Relaxed structures from a DFT study of Ti on In's site at the P core of the 30° Shockley partial in InP (F-43m)

They can include metastable forms and reference structures, such as a clean host or a free molecule. Learned potentials proposed many of the starting structures, and made any amorphous part.

The defect in the dipole's cell (In287P288Ti, net moment 1 μB), relaxed in r2SCAN:
576
Lattice="22.3452 -20.4671 0.9988 21.172 20.4671 -0.9253 0 0 16.707" pbc="T T T"
P 13.006 9.79 -0.405
In 27.553 7.221 -0.253
In 15.435 10.632 -0.274
In 29.911 10.663 -0.33
P 17.894 6.388 -0.227
P 25.146 6.376 -0.194
In 20.314 7.227 -0.191
P 20.285 9.783 -0.205
P 27.519 9.78 -0.25
In 22.699 10.628 -0.2
P 15.467 13.194 -0.247
P 22.703 13.185 -0.16
In 17.892 14.044 -0.169
In 25.111 14.033 -0.193
In 25.22 3.82 -0.135
P 17.966 16.602 -0.075
P 25.132 16.588 -0.111
In 20.389 17.47 -0.053
In 15.861 0.44 0.031
In 22.94 0.414 0.023
P 13.524 -0.485 0.135
In 27.997 -2.98 0.234
In 13.541 -3.04 0.288
P 30.529 -7.228 0.391
P 32.976 -3.74 0.369
Ti 11.17 -6.559 0.476
In 32.949 -6.32 0.484
P 11.249 -4.152 0.472
P 8.823 -7.255 0.655
In 6.349 -3.011 0.741
In 35.417 -2.925 0.851
P 6.4 -0.448 0.874
In 4.066 0.468 0.997
P 42.965 -0.439 1.103
In 40.57 0.426 1.17
P 4.411 3.002 1.247
P 35.621 -0.392 1.282
In 6.865 3.825 1.306
P 6.924 6.383 1.421
In 35.925 3.891 1.52
P 9.99 -0.68 1.625
P 35.966 6.444 1.559
In 9.36 7.205 1.616
P 11.891 2.912 1.717
P 33.521 3.129 1.691
In 31.145 7.286 1.705
P 31.126 9.83 1.737
In 11.795 10.674 1.664
In 14.3 3.822 1.843
P 14.243 6.38 1.763
P 28.762 6.385 1.83
P 16.653 9.786 1.825
In 26.31 10.621 1.844
In 28.826 3.824 1.89
P 21.524 6.375 1.904
In 16.668 7.228 1.851
In 23.936 7.221 1.895
P 23.902 9.777 1.886
In 19.074 10.633 1.882
P 19.093 13.191 1.922
P 26.301 13.177 1.883
In 21.509 14.044 1.938
P 31.264 -0.453 1.98
P 19.182 2.975 1.952
P 26.426 2.968 1.958
In 21.596 3.82 1.968
P 21.567 16.602 2.032
In 23.978 17.467 2.003
P 24.174 -0.443 2.108
In 12.246 0.4 2.14
In 19.346 0.425 2.132
In 26.575 0.414 2.071
P 16.945 -0.429 2.183
P 19.53 -17.481 2.3
In 21.937 -16.619 2.251
P 22.005 -14.06 2.336
In 24.421 -13.211 2.341
In 21.991 -6.393 2.337
P 21.927 -3.838 2.261
In 17.098 -2.983 2.295
In 24.341 -2.993 2.269
In 33.509 0.662 2.333
In 17.198 -13.191 2.398
P 24.444 -10.652 2.371
P 17.198 -10.636 2.425
In 19.607 -9.793 2.374
In 26.865 -9.808 2.416
P 19.578 -7.237 2.354
P 26.855 -7.249 2.384
In 14.714 -6.403 2.422
P 14.703 -3.846 2.404
P 29.233 -3.839 2.356
In 31.653 -2.95 2.394
P 12.281 -7.23 2.536
In 29.278 -6.396 2.46
In 9.973 -3.153 2.455
P 31.728 -10.686 2.561
In 12.359 -9.792 2.562
P 34.164 -7.218 2.6
In 7.528 -6.447 2.717
In 36.599 -6.397 2.829
P 7.56 -3.895 2.777
In 7.837 0.41 2.804
P 36.659 -3.838 2.921
In 39.106 -3.006 3.02
P 2.978 -0.44 3.103
P 39.371 -0.457 3.24
In 0.588 0.436 3.164
In 36.98 0.377 3.352
P 8.142 2.916 3.376
P 37.097 2.963 3.573
In 10.595 3.723 3.744
P 10.585 6.307 3.727
In 34.767 7.279 3.661
In 32.379 3.987 3.808
P 32.342 6.515 3.798
In 13.001 7.214 3.833
P 13.006 9.787 3.772
In 29.923 10.657 3.836
In 27.555 7.234 3.92
P 27.522 9.79 3.923
In 15.431 10.639 3.903
P 15.456 13.202 3.93
P 15.526 2.97 3.969
P 30.035 2.967 3.965
In 17.953 3.818 4.026
In 25.217 3.82 4.038
P 17.887 6.375 3.952
P 25.15 6.377 3.98
In 20.307 7.222 3.987
P 20.286 9.78 3.972
In 22.7 10.632 3.978
P 22.715 13.192 4.017
In 17.882 14.043 4.013
In 25.124 14.05 3.985
In 30.122 0.387 4.107
P 22.814 2.969 4.064
P 17.945 16.601 4.115
P 25.193 16.612 4.063
In 20.365 17.465 4.129
P 27.731 -0.452 4.197
P 20.58 -0.439 4.206
In 15.66 0.425 4.234
In 22.975 0.417 4.188
P 23.132 -17.474 4.338
In 25.553 -16.613 4.342
In 20.717 -2.991 4.344
In 18.317 -16.627 4.397
P 25.629 -14.056 4.434
In 20.795 -13.209 4.43
P 23.205 -7.244 4.433
In 18.358 -6.395 4.437
P 18.314 -3.841 4.376
P 25.563 -3.848 4.377
In 27.983 -2.995 4.419
P 13.222 -0.437 4.368
P 18.387 -14.063 4.473
In 28.055 -13.211 4.5
P 20.81 -10.648 4.461
P 28.092 -10.649 4.516
In 15.991 -9.796 4.521
In 23.225 -9.801 4.456
P 15.947 -7.244 4.496
In 25.625 -6.403 4.461
P 32.991 -3.728 4.543
In 13.474 -2.988 4.473
P 13.589 -10.642 4.615
In 30.519 -9.796 4.629
P 30.533 -7.223 4.568
In 11.112 -6.365 4.665
In 32.954 -6.311 4.659
P 11.059 -3.773 4.682
P 8.728 -7.257 4.802
In 6.437 -3.003 4.907
In 35.458 -2.967 5.022
P 6.741 -0.443 4.998
In 4.296 0.426 5.137
In 33.595 0.654 5.133
P 42.884 -0.442 5.293
In 40.494 0.43 5.374
P 4.448 2.981 5.412
P 35.842 -0.468 5.485
In 6.888 3.812 5.46
P 6.935 6.375 5.582
In 35.951 3.901 5.677
P 35.972 6.452 5.739
In 9.365 7.206 5.785
In 11.795 10.676 5.839
P 11.842 2.888 5.925
P 33.565 3.105 5.865
P 14.23 6.361 5.945
In 31.137 7.296 5.904
P 31.124 9.84 5.917
In 14.274 3.797 6.032
In 28.814 3.829 6.032
P 28.755 6.389 6.003
In 16.658 7.218 6.027
P 16.649 9.779 5.998
In 26.309 10.618 6.02
P 19.19 2.975 6.126
P 26.417 2.968 6.131
In 21.602 3.82 6.144
P 21.526 6.375 6.08
In 23.938 7.219 6.068
P 23.901 9.775 6.062
In 19.071 10.627 6.057
P 19.095 13.186 6.094
P 26.297 13.173 6.065
In 21.51 14.044 6.111
P 31.47 -0.382 6.182
P 21.576 16.603 6.196
In 23.985 17.477 6.16
P 16.968 -0.436 6.279
P 24.147 -0.447 6.301
In 19.363 0.425 6.267
In 26.538 0.414 6.272
In 21.922 -16.615 6.431
P 21.923 -3.84 6.447
P 19.512 -17.478 6.477
P 21.999 -14.057 6.513
In 24.413 -13.2 6.519
P 24.445 -10.642 6.547
P 19.568 -7.235 6.532
In 21.984 -6.395 6.515
P 14.708 -3.857 6.531
P 29.259 -3.816 6.529
In 17.1 -2.989 6.452
In 24.336 -2.997 6.451
In 17.203 -13.186 6.574
P 17.196 -10.631 6.607
In 19.605 -9.791 6.553
In 26.868 -9.799 6.595
P 26.865 -7.238 6.56
In 14.749 -6.412 6.596
In 29.29 -6.379 6.636
In 31.682 -2.906 6.57
In 12.103 0.403 6.562
P 31.729 -10.686 6.735
In 12.37 -9.825 6.706
P 12.353 -7.277 6.695
P 34.162 -7.217 6.777
In 7.525 -6.454 6.91
In 9.925 -3.102 6.909
In 36.596 -6.4 7.019
P 7.528 -3.906 7
P 36.647 -3.843 7.129
In 39.086 -2.99 7.21
P 3.008 -0.428 7.191
In 7.683 0.446 7.231
In 0.612 0.436 7.28
P 39.311 -0.438 7.464
In 36.918 0.46 7.607
P 8.092 2.965 7.58
P 9.934 -0.629 7.74
P 37.096 3.017 7.765
In 34.759 7.284 7.843
In 10.562 3.746 7.941
P 10.576 6.324 7.906
P 13.007 9.792 7.948
In 32.364 3.904 7.955
P 32.351 6.458 7.964
In 12.997 7.22 8.01
In 29.907 10.641 8.017
P 15.556 2.977 8.141
P 29.998 3 8.13
P 17.895 6.389 8.126
In 27.549 7.217 8.1
P 20.285 9.783 8.149
P 27.512 9.773 8.101
In 15.436 10.633 8.08
P 15.469 13.195 8.107
In 30.178 0.452 8.212
P 22.811 2.966 8.244
In 17.969 3.837 8.197
In 25.218 3.817 8.219
P 25.142 6.372 8.16
In 20.314 7.228 8.163
In 22.698 10.628 8.154
P 22.7 13.185 8.196
In 17.894 14.044 8.186
In 25.106 14.034 8.162
P 25.131 16.59 8.243
P 27.784 -0.436 8.344
P 17.967 16.602 8.279
In 20.39 17.47 8.302
P 20.534 -0.433 8.392
In 15.86 0.443 8.385
In 22.94 0.413 8.376
P 23.14 -17.474 8.502
In 25.562 -16.615 8.499
In 20.701 -2.985 8.522
P 13.523 -0.479 8.49
In 18.328 -16.615 8.584
P 25.632 -14.058 8.599
In 20.797 -13.203 8.61
P 20.814 -10.644 8.638
In 23.228 -9.798 8.634
P 23.21 -7.24 8.607
In 18.36 -6.389 8.623
In 25.63 -6.396 8.635
P 18.294 -3.832 8.556
P 25.576 -3.84 8.551
In 13.548 -3.034 8.643
In 27.996 -2.98 8.588
P 18.389 -14.054 8.654
In 28.062 -13.224 8.666
P 28.092 -10.658 8.69
In 15.981 -9.793 8.703
P 15.951 -7.236 8.69
P 30.529 -7.228 8.745
P 32.976 -3.74 8.723
P 13.571 -10.627 8.803
In 30.518 -9.802 8.804
In 11.172 -6.566 8.835
In 32.949 -6.319 8.837
P 11.226 -4.051 8.841
P 8.735 -7.284 8.979
In 6.347 -3.007 9.094
In 35.417 -2.924 9.204
P 6.396 -0.443 9.228
In 4.062 0.468 9.35
P 42.965 -0.439 9.457
In 40.57 0.426 9.523
P 35.62 -0.391 9.635
P 4.409 3.003 9.601
In 6.86 3.833 9.659
P 6.923 6.389 9.775
In 35.924 3.897 9.878
P 35.962 6.451 9.922
P 9.978 -0.639 9.983
P 33.521 3.131 10.046
In 9.361 7.207 9.97
In 11.796 10.675 10.018
P 11.894 2.923 10.07
P 14.245 6.385 10.117
In 31.145 7.287 10.059
P 31.129 9.834 10.089
In 14.304 3.828 10.196
In 28.827 3.825 10.243
P 28.762 6.385 10.183
In 16.67 7.231 10.205
In 23.937 7.222 10.249
P 16.655 9.788 10.179
P 23.904 9.779 10.24
In 19.076 10.635 10.237
In 26.313 10.625 10.197
P 26.308 13.181 10.235
P 31.264 -0.452 10.334
P 19.184 2.977 10.306
P 26.427 2.969 10.311
In 21.597 3.822 10.322
P 21.525 6.377 10.258
P 19.097 13.193 10.278
In 21.514 14.045 10.297
In 26.576 0.414 10.425
P 21.569 16.603 10.387
In 23.98 17.467 10.359
P 16.947 -0.426 10.535
P 24.175 -0.442 10.462
In 12.246 0.411 10.493
In 19.348 0.427 10.485
In 21.937 -16.618 10.605
P 21.928 -3.837 10.614
In 17.102 -2.979 10.649
In 24.342 -2.993 10.622
P 19.53 -17.48 10.652
P 22.005 -14.06 10.689
In 24.421 -13.21 10.694
P 24.443 -10.651 10.724
In 19.606 -9.792 10.729
P 19.58 -7.236 10.707
P 26.854 -7.249 10.736
In 21.993 -6.392 10.69
P 29.232 -3.838 10.71
In 31.653 -2.95 10.748
In 33.509 0.664 10.688
In 17.196 -13.189 10.753
P 17.196 -10.634 10.781
In 26.865 -9.808 10.769
In 14.751 -6.402 10.792
In 29.277 -6.395 10.813
P 14.709 -3.846 10.756
In 9.963 -3.105 10.825
P 31.728 -10.685 10.915
In 12.372 -9.815 10.924
P 12.357 -7.266 10.957
P 34.164 -7.217 10.954
In 7.535 -6.438 11.079
P 7.561 -3.886 11.131
In 36.599 -6.396 11.182
In 7.829 0.427 11.158
P 36.659 -3.837 11.274
In 39.106 -3.005 11.374
P 2.978 -0.44 11.459
In 0.589 0.436 11.518
P 39.372 -0.456 11.593
In 36.98 0.378 11.705
P 8.137 2.928 11.731
P 37.098 2.964 11.927
In 34.766 7.29 12.03
In 10.594 3.725 12.098
P 10.585 6.309 12.081
P 13.006 9.788 12.126
In 32.38 3.991 12.162
P 32.342 6.52 12.153
In 13.002 7.215 12.187
In 29.927 10.659 12.19
P 15.527 2.972 12.322
P 30.036 2.97 12.319
P 17.889 6.377 12.305
P 25.152 6.379 12.334
In 20.309 7.224 12.341
In 27.557 7.236 12.273
P 20.289 9.782 12.326
P 27.526 9.792 12.276
In 15.432 10.639 12.257
In 22.704 10.634 12.332
P 15.457 13.202 12.284
In 25.142 14.049 12.345
P 22.815 2.971 12.417
In 17.955 3.82 12.38
In 25.219 3.823 12.392
P 22.728 13.194 12.375
In 17.882 14.044 12.366
P 25.196 16.612 12.419
In 22.977 0.419 12.541
In 30.123 0.389 12.461
P 17.945 16.601 12.469
In 20.366 17.465 12.483
P 27.732 -0.451 12.551
P 20.583 -0.436 12.559
In 15.663 0.428 12.586
P 23.132 -17.473 12.691
In 25.552 -16.612 12.696
P 18.319 -3.838 12.73
P 25.564 -3.847 12.73
In 20.721 -2.988 12.697
P 13.224 -0.435 12.717
In 18.317 -16.626 12.751
P 18.387 -14.063 12.827
P 25.629 -14.055 12.788
In 20.795 -13.208 12.783
P 20.811 -10.648 12.815
In 23.226 -9.801 12.809
P 23.206 -7.243 12.787
In 18.377 -6.391 12.8
In 25.626 -6.403 12.814
In 13.479 -2.985 12.824
In 27.984 -2.994 12.772
In 28.054 -13.21 12.855
P 28.091 -10.648 12.87
In 15.996 -9.794 12.882
P 15.973 -7.242 12.865
P 30.533 -7.222 12.921
P 32.991 -3.728 12.897
P 13.588 -10.627 12.997
In 30.519 -9.795 12.983
In 11.125 -6.36 13.024
In 32.953 -6.311 13.013
P 11.062 -3.768 13.032
P 8.74 -7.255 13.156
In 6.44 -3.005 13.265
In 35.458 -2.967 13.375
P 6.744 -0.445 13.352
In 4.298 0.426 13.493
In 33.595 0.656 13.487
P 42.885 -0.442 13.648
In 40.494 0.43 13.727
P 35.842 -0.469 13.838
P 4.448 2.981 13.767
In 6.887 3.812 13.819
P 6.935 6.375 13.938
In 35.951 3.901 14.032
P 35.975 6.451 14.097
In 9.365 7.206 14.139
P 33.565 3.107 14.218
In 11.795 10.676 14.193
P 11.841 2.883 14.278
P 14.23 6.36 14.298
In 31.14 7.307 14.259
P 31.126 9.851 14.275
In 14.273 3.795 14.385
In 28.816 3.834 14.386
P 21.528 6.377 14.434
P 28.759 6.394 14.356
In 16.657 7.218 14.38
In 23.941 7.222 14.422
P 16.649 9.779 14.351
P 23.906 9.778 14.416
In 19.072 10.627 14.411
In 26.316 10.619 14.375
P 19.097 13.186 14.447
P 26.326 13.174 14.427
P 31.471 -0.381 14.536
P 19.191 2.977 14.48
P 26.419 2.971 14.485
In 21.604 3.822 14.498
In 21.512 14.044 14.463
P 21.576 16.603 14.55
In 23.986 17.476 14.515
P 16.97 -0.435 14.631
In 19.365 0.427 14.62
In 26.539 0.417 14.626
P 24.149 -0.445 14.655
P 19.513 -17.478 14.83
In 21.923 -16.615 14.784
P 21.925 -3.839 14.801
In 17.104 -2.987 14.806
In 24.338 -2.995 14.804
P 22 -14.057 14.866
In 17.206 -13.186 14.929
In 24.414 -13.2 14.873
P 24.445 -10.642 14.901
In 19.609 -9.791 14.909
In 26.869 -9.798 14.95
P 19.578 -7.235 14.894
P 26.865 -7.237 14.914
In 14.752 -6.407 14.948
In 21.991 -6.394 14.872
P 14.713 -3.852 14.883
P 29.26 -3.815 14.883
In 31.682 -2.905 14.923
In 12.107 0.397 14.912
P 17.2 -10.632 14.965
In 29.29 -6.378 14.989
P 31.729 -10.686 15.089
In 12.362 -9.776 15.08
P 12.328 -7.204 15.111
P 34.161 -7.217 15.13
In 7.563 -6.46 15.286
In 9.938 -3.13 15.271
In 36.595 -6.4 15.372
P 7.532 -3.912 15.357
P 36.647 -3.843 15.482
P 3.01 -0.428 15.546
In 39.086 -2.991 15.563
In 0.613 0.436 15.634
In 7.693 0.432 15.585
P 39.311 -0.439 15.817
P 8.096 2.954 15.933
In 36.919 0.457 15.96
P 9.944 -0.656 16.094
P 37.098 3.013 16.116
In 34.757 7.291 16.196
In 10.563 3.743 16.295
In 32.365 3.906 16.309
P 10.576 6.322 16.26
P 32.352 6.46 16.317
In 12.997 7.218 16.364
P 15.554 2.973 16.495
P 29.999 3.002 16.484
In 30.178 0.454 16.565
P 22.813 2.968 16.598
In 17.968 3.836 16.551
P 20.535 -0.432 16.745
P 27.784 -0.435 16.697
P 23.14 -17.475 16.856
In 18.329 -16.617 16.937
In 25.563 -16.615 16.854
P 18.294 -3.832 16.91
P 25.577 -3.839 16.905
In 20.702 -2.984 16.875
P 18.392 -14.056 17.007
P 25.633 -14.058 16.953
In 20.799 -13.204 16.964
In 28.062 -13.225 17.022
P 28.092 -10.659 17.044
P 20.817 -10.646 16.992
In 23.231 -9.798 16.988
P 15.948 -7.234 17.045
P 23.213 -7.24 16.964
In 18.358 -6.389 16.979
In 25.633 -6.395 16.99
In 15.981 -9.791 17.057
P 13.569 -10.618 17.158
In 30.518 -9.802 17.158
